| Crystal | System | Method | Remark | Negative of the energy of occupied level 1 relative to vacuum, counted from the highest, degenerate levels grouped [eV] | Negative of the energy of occupied level 2 relative to vacuum, counted from the highest, degenerate levels grouped [eV] | Negative of the energy of occupied level 3 relative to vacuum, counted from the highest, degenerate levels grouped [eV] | Negative of the energy of occupied level 4 relative to vacuum, counted from the highest, degenerate levels grouped [eV] | Negative of the energy of occupied level 5 relative to vacuum, counted from the highest, degenerate levels grouped [eV] | Negative of the energy of occupied level 6 relative to vacuum, counted from the highest, degenerate levels grouped [eV] |
|---|---|---|---|---|---|---|---|---|---|
| gaseous MoCl2(NH2) | name: amidodichloromolybdenum | G0W0@ωB97X-D3(BJ)//ωB97X-D3(BJ) | not checked against measurements | 8.7 | 9.3 | 9.3 | 10.8 | 11.7 | 11.7 |